Computed values

Task: estimate the scalar-relativistic MP2 result for an isolated neutral In–Ta atom pair (lowest electronic state found, relative to the separate atoms) (remark: not checked against measurements).
Answer: interaction energy (0.45 Å apart) 5490.5 eV and interaction energy (1 Å apart) 266.3 eV

Q: What does rev-vdW-DF2 give for the surface reaction MoHCl4(ads) + H(ads) → MoCl4(ads) + H2(ads) on Mo(110) (remark: this method puts whole depositions too far uphill)?
A: The reaction energy (each species adsorbed separately) is -0.10 eV.